{"formula": "cubic tin dioxide", "sg": "No. 227", "case": "shear strain of +4.5% between the [110] and [001] directions", "xc": "PET-OMat-S (machine-learned potential)", "energy relative to the unstrained structure [meV atom⁻¹]": 6.298, "shear stress [GPa]": 2.906}
{"formula": "C28H26Si2", "sg": "P-1", "xc": "r²SCAN+D3(BJ)", "ΔHf [eV per atom]": -0.03}
{"formula": "monoclinic ordered Ba1.5Sr0.5PdO3", "sg": "No. 5", "xc": "r2SCAN", "crystallographic density Dx [g cm⁻³]": 6.602, "average distance from each atom to its closest neighbor [Å]": 2.234, "cell length a [Å]": 5.557, "cell length b [Å]": 13.20, "c-axis lattice parameter [Å]": 5.557, "conventional unit cell angle β [°]": 94.03}
{"formula": "tetragonal La5Ag4Sn", "sg": "No. 123", "xc": "PBEsol", "mean density of states in a window of roughly ±0.2 eV centred on EF [states/eV per atom]": 1.085}
{"formula": "cubic AuSnSb", "sg": "No. 215", "xc": "r2SCAN", "crystallographic density Dx [g cm⁻³]": 9.327, "average distance from each atom to its closest neighbor [Å]": 2.922, "cell length a [Å]": 6.779}
{"formula": "rhombohedral ordered MoSn0.5Ge0.5", "sg": "No. 160", "xc": "optB88-vdW", "theoretical energy gap [eV]": 0.00}
{"formula": "orthorhombic Pt2Ni3TiAl6", "sg": "No. 38", "case": "uniaxially strained by +0.75% along [100]", "xc": "r2SCAN", "remark": "doubtful: the average over energy may be far from the value at the Fermi level itself, and can even change the other way", "mean density of states in a window of roughly ±0.4 eV centred on EF [states/eV per atom]": 0.435}
{"formula": "monoclinic Au2HgSiS3Se", "sg": "No. 8", "xc": "GW (G₀W₀@PBE)", "theoretical energy gap [eV]": 0.86}
{"formula": "Ta4RhSn", "sg": "I422", "xc": "optB86b-vdW", "mean density of states in a window of roughly ±0.2 eV centred on EF [states/eV per atom]": 0.862}
{"formula": "rhombohedral ordered Sc0.4In0.2Ga0.4N", "sg": "No. 160", "xc": "revTPSS", "remark": "doubtful: it includes the strain energy of another functional's geometry", "ΔHf [eV per atom]": -0.77}
{"formula": "Ta4IrRhCo2", "sg": "Amm2", "xc": "vdW-DF-cx", "remark": "doubtful: it includes the strain energy of another functional's geometry", "ΔHf [eV per atom]": -0.30}
{"formula": "orthorhombic TiVGe2", "sg": "No. 25", "xc": "PBEsol", "ΔHf [eV per atom]": -0.37}